With r2SCAN-D4//ωB97X-D3(BJ), we obtain for the reaction MoO2Cl(OH)(g) + e⁻ → MoO2Cl⁺(g) + OH⁻(g) + e⁻ (remark: not checked against measurements) a thermochemical threshold Eth(0 K) of 12.28 eV.

With r2SCAN-D4//ωB97X-D3(BJ), we obtain for the gas-phase dissociative electron attachment e⁻ + Sb(CF3)2 → Sb(CF3)⁻ + CF3 (remark: not checked against measurements) a thermochemical threshold Eth(0 K) of 0.26 eV.

With PBE0-D3(BJ)//ωB97X-D3(BJ), we obtain for the process CrO2Cl(g) + e⁻ → CrO2(g) + Cl⁺(g) + 2e⁻ (remark: not checked against measurements; the double hybrid and the other functionals disagree) a thermochemical threshold Eth(0 K) of 16.50 eV.

With PBE0-D3(BJ)//ωB97X-D3(BJ), we obtain for the gas-phase ion-pair formation e⁻ + Ti(C5Me5)(OMe) → Ti(C5Me5)⁺ + OCH3⁻ + e⁻ (remark: not checked against measurements) a thermochemical threshold Eth(0 K) of 8.56 eV.

Calculations on the process TiOCl(g) + e⁻ → TiCl(g) + O⁺(g) + 2e⁻ with ωB97M-V//ωB97X-D3(BJ) (remark: not checked against measurements) yield a thermochemical threshold Eth(0 K) of 20.66 eV.

Calculations on dissociative ionization of gaseous MoCl2(CO)2 to MoCl2(CO)⁺ + CO + 2e⁻ by electron impact with CCSD(T)//ωB97X-D3(BJ) (remark: not checked against measurements) yield a thermochemical threshold Eth(0 K) of 9.87 eV.

With ωB97M-V//ωB97X-D3(BJ), we obtain for the gas-phase ion-pair formation e⁻ + Si(vinyl)F2 → SiF2⁻ + C2H3⁺ + e⁻ (remark: not checked against measurements) a thermochemical threshold Eth(0 K) of 10.18 eV.

Calculations on dissociative ionization of gaseous Fe(CO)4(OH2) to Fe(CO)3(OH2)⁺ + CO + 2e⁻ by electron impact with PBE0-D3(BJ)//ωB97X-D3(BJ) (remark: not checked against measurements; the double hybrid and the other functionals disagree; a ground state's spin is unsure) yield a thermochemical threshold Eth(0 K) of 7.48 eV.

With B2GP-PLYP-D3(BJ)//ωB97X-D3(BJ), we obtain for the gas-phase dissociative ionization e⁻ + Mo(EtCp)(CO)2 → Mo(CO)2⁺ + EtCp + 2 e⁻ (remark: not checked against measurements) a thermochemical threshold Eth(0 K) of 11.78 eV.

With PBE0-D3(BJ)//ωB97X-D3(BJ), we obtain for the gas-phase ion-pair formation e⁻ + Ir(allyl)(CO)3 → Ir(allyl)(CO)2⁻ + CO⁺ + e⁻ (remark: not checked against measurements) a thermochemical threshold Eth(0 K) of 14.24 eV.

With PBE0-D3(BJ)//ωB97X-D3(BJ), we obtain for the gas-phase dissociative electron attachment e⁻ + TiF4(OMe2) → TiF3(OMe2)⁻ (as loosely held pieces) + F (remark: not checked against measurements; a ground state's spin is unsure) a thermochemical threshold Eth(0 K) of 5.04 eV.

With ωB97M-V//ωB97X-D3(BJ), we obtain for gas-phase dissociative attachment (e + B(GeH3)Cl2 → GeH3⁻ + BCl2) (remark: not checked against measurements) a thermochemical threshold Eth(0 K) of 1.86 eV.

With ωB97M-V//ωB97X-D3(BJ), we obtain for the gas-phase electron-impact dissociative ionization VS + e⁻ → V⁺ + S + 2e⁻ (remark: not checked against measurements; unsure, as CCSD(T) disagrees) a thermochemical threshold Eth(0 K) of 10.73 eV.

With r2SCAN-D4//ωB97X-D3(BJ), we obtain for the gas-phase dissociative ionization e⁻ + Ru(dmbd)(CO)2 → Ru(CO)2 + dmbd⁺ + 2 e⁻ (dmbd: 2,3-dimethylbutadiene) (remark: not checked against measurements) a thermochemical threshold Eth(0 K) of 11.01 eV.

With PBE0-D3(BJ)//ωB97X-D3(BJ), we obtain for the process AuCl(N2)(g) + e⁻ → Au(N2)(g) + Cl⁺(g) + 2e⁻ (remark: not checked against measurements; a ligand is only loosely held, with no true bond) a thermochemical threshold Eth(0 K) of 17.14 eV.

With ωB97M-V//ωB97X-D3(BJ), we obtain for the electron-induced dipolar dissociation of gaseous CClBr into Br⁻ and CCl⁺ (remark: not checked against measurements) a thermochemical threshold Eth(0 K) of 8.12 eV.

With PBE0-D3(BJ)//ωB97X-D3(BJ), we obtain for the gas-phase dissociative ionization e⁻ + SiHFCl2 → SiFCl2⁺ + H + 2 e⁻ (remark: not checked against measurements) a thermochemical threshold Eth(0 K) of 12.05 eV.

With r2SCAN-D4//ωB97X-D3(BJ), we obtain for the gas-phase dissociative electron attachment e⁻ + FeI(CO)2 → Fe(CO)2 + I⁻ (remark: not checked against measurements) a thermochemical threshold Eth(0 K) of 0.18 eV.

With B2GP-PLYP-D3(BJ)//ωB97X-D3(BJ), we obtain for the gas-phase dissociative ionization e⁻ + Al(C5Me5)Me2 → AlMe2⁺ + C5Me5 + 2 e⁻ (remark: not checked against measurements) a thermochemical threshold Eth(0 K) of 9.39 eV.

Calculations on the process InHFCl(g) + e⁻ → InHF(g) + Cl⁺(g) + 2e⁻ with PBE0-D3(BJ)//ωB97X-D3(BJ) (remark: not checked against measurements) yield a thermochemical threshold Eth(0 K) of 16.81 eV.

Calculations on the gas-phase ion-pair formation e⁻ + AlF3(OMe2) → AlF2(OMe2)⁺ + F⁻ + e⁻ with B2GP-PLYP-D3(BJ)//ωB97X-D3(BJ) (remark: not checked against measurements) yield a thermochemical threshold Eth(0 K) of 9.71 eV.

With ωB97M-V//ωB97X-D3(BJ), we obtain for the gas-phase ion-pair formation e⁻ + AsCl2(OEt) → AsCl2⁻ + OEt⁺ (rearranged) + e⁻ (remark: not checked against measurements; a ground state's spin is unsure) a thermochemical threshold Eth(0 K) of 7.64 eV.

With B2GP-PLYP-D3(BJ)//ωB97X-D3(BJ), we obtain for the gas-phase dissociative ionization e⁻ + CuCl(py) → CuCl⁺ + pyridine + 2 e⁻ (py: pyridine) (remark: not checked against measurements) a thermochemical threshold Eth(0 K) of 12.18 eV.

With PBE0-D3(BJ)//ωB97X-D3(BJ), we obtain for dissociative ionization of gaseous C2H5Cl to CH2Cl⁺ + CH3 + 2e⁻ by electron impact (parent molecule: chloroethane) a thermochemical threshold Eth(0 K) of 12.53 eV.